Calculated properties

BaMo(PO4)2 in P-1; r²SCAN+U and HSE06; low-frequency dielectric constant: 11
Ta2SrO6 in Pnma, orthorhombic; DFT (r2SCAN); low-frequency dielectric constant: 46 [measured: Ta2SrO6 (phase not stated): static permittivity 110]
B2 RbBr; r²SCAN and r²SCAN+rVV10; low-frequency dielectric constant: 6 [measured: RbBr (NaCl type, Fm-3m): static permittivity 4.86]
VSrO3 in P21/m, monoclinic; r²SCAN+U and HSE06; low-frequency dielectric constant: 14
AlGaO3 in Pna21, orthorhombic; DFT (r2SCAN); low-frequency dielectric constant: 13
Be2BaN2 in I4/mcm, tetragonal; DFT (r2SCAN); low-frequency dielectric constant: 14
V2SnO6 in P-31m, trigonal; r²SCAN+U and HSE06; low-frequency dielectric constant: 25
Tb3ONSe2 in C2/m; DFT (r2SCAN); low-frequency dielectric constant: 15
Au3LaF12 in R-3c, rhombohedral; DFT (r2SCAN); low-frequency dielectric constant: 5
RbH3FPO4 in Pna21, orthorhombic; DFT (r2SCAN); low-frequency dielectric constant: 6
wolframite-type VFeO4; r²SCAN+U and HSE06; low-frequency dielectric constant: 37
In3ScY2Se6 in C2/m, monoclinic; r²SCAN and r²SCAN+rVV10; low-frequency dielectric constant: 34
Nb3O5 in Cc, monoclinic; PBEsol+U; low-frequency dielectric constant: 15
CdAg2SiSe2S2 in C2, monoclinic; DFT (r2SCAN); low-frequency dielectric constant: 10
Al4GaAgS8 in P-42m, tetragonal; DFT (r2SCAN); low-frequency dielectric constant: 7
Nb2Ba2O7 in Cmc21, orthorhombic; DFT (r2SCAN); low-frequency dielectric constant: 82
Mg2Ca2As2O in I4/mmm, tetragonal; DFT (r2SCAN); low-frequency dielectric constant: 18
GaMnBi2O6 in P1, triclinic; r²SCAN+U and HSE06; low-frequency dielectric constant: 41
In2Ba3O5Se in P4/mmm, tetragonal; DFT (r2SCAN); low-frequency dielectric constant: 32
ZnH4P2O4 in Pmma, orthorhombic; r²SCAN and r²SCAN+rVV10; low-frequency dielectric constant: 5
FeSO3 in Pnma, orthorhombic; r²SCAN+U and HSE06; low-frequency dielectric constant: 9
LuSF in R-3m, rhombohedral; DFT (r2SCAN); low-frequency dielectric constant: 14
BaB2F8 in R-3m, rhombohedral; DFT (r2SCAN); low-frequency dielectric constant: 6
WAgBa2O6 in C2/m, monoclinic; r²SCAN and HSE06; low-frequency dielectric constant: 31
NdLiGeO4 in Pbcn, orthorhombic; DFT (r2SCAN); low-frequency dielectric constant: 14
MnBr2 in R-3m; r²SCAN+U+rVV10 and HSE06; low-frequency dielectric constant: 7
Y2MnF8 in C2/m; r²SCAN+U and HSE06; low-frequency dielectric constant: 13
AuAg5F8 in I-4, tetragonal; DFT (r2SCAN); low-frequency dielectric constant: 10
Pb2B2O5 in P1, triclinic; DFT (r2SCAN); low-frequency dielectric constant: 14
Sn2O3 in C2/m, monoclinic; r²SCAN and r²SCAN+rVV10; low-frequency dielectric constant: 10
tetragonal SrC2; DFT (r2SCAN); low-frequency dielectric constant: 9
WHoB4 in Pbam, orthorhombic; DFT (r2SCAN); low-frequency dielectric constant: 36